r2SCAN+rVV10 run on non-crystalline Nb2O5, reaction Nb-O + HF → Nb-F + H-O of one molecule with one Nb-O bond, in the product state for one representative 1.9 Å Nb–O bond, attacked Nb initially coordinated by 6 O, leaving O by 3 Nb at 106° and 131° to that bond (remark: a learned potential made the glass; the attacked bond doesn't fully break) finished: net charge on the attacked Nb by Bader partitioning = 2.88 e, net Bader charge on the departing O = -1.30 e, QTAIM charge of the molecule's F atom = -0.70 e, net atomic charge of the transferred H from Bader analysis = 0.68 e